DFT results

## B15AsSe16 (space group Cm, No. 8)
a fit to the RPA's screening (on r²SCAN's bands) results
screening parameter μ: 1.28 Å⁻¹